Calculated properties

Compound  Space group  experiment  Functional  Modulus of rigidity [GPa]  Modulus of elasticity [GPa]
keithconnite (Pd20Te7)  -  -  r²SCAN  23  66
rhombohedral tin telluride (Sn2Te3)  No. 166  -  r²SCAN  6  17
cubic titanium platinum antimonide (Ti6PtSb)  No. 200  -  r²SCAN  73  187
hexagonal Rh17V36GeC18  No. 187  -  r²SCAN  110  290
monoclinic magnesium tetraphosphide  No. 14  -  r2SCAN+rVV10  42  105
orthorhombic Sr-Cu-Al compound SrCu2Al3  No. 63  -  r2SCAN+rVV10  55  135
monoclinic rhodium bismuth antimonide (RhBiSb)  No. 14  -  r²SCAN  55  139
triclinic Ca-Mg-Mn-Bi compound Ca16Mg7MnBi16  No. 1  -  r2SCAN+rVV10  21  52
tetragonal Zr-Co-In compound Zr2Co2In  No. 127  -  r²SCAN  62  159
orthorhombic TlO2H  No. 31  -  r²SCAN  35  95
BaMg4Pd2  P42/mnm  -  r²SCAN  24  62
rhombohedral NbLiTeO6  No. 146  -  r²SCAN  103  240
tetragonal gadolinium nickel oxide (Gd2NiO4)  No. 139  -  r2SCAN+U+rVV10  75  197
Cu3VSe4  P-43m  -  r2SCAN+rVV10  25  62
trigonal barium cadmium oxide (BaCdO2)  No. 152  -  r²SCAN  18  50
monoclinic barium neodymium bismuth oxide (Ba2NdBiO6)  No. 12  -  r²SCAN  50  132
cubic magnesium platinum silicide (Mg5Pt10Si16)  No. 216  -  r²SCAN  69  179
titanium nitride  -  shear modulus 192 GPa (cubic), Young's modulus 343 GPa  GGA-PBEsol  203  497
orthorhombic In4CdSb4S  No. 44  -  r2SCAN+rVV10  21  55
Sc5In2Bi2  Cmce  -  r²SCAN  34  87
orthorhombic gadolinium indium silicide (Gd3InSi)  No. 65  -  r²SCAN  37  93
orthorhombic Ca-Dy-Pd compound Ca2DyPd3  No. 65  -  r²SCAN  27  72
orthorhombic zirconium zinc oxide (Zr3ZnO)  No. 63  -  r²SCAN  82  206
cubic Ti-Nb-Re compound TiNbRe2  No. 225  -  r²SCAN  118  308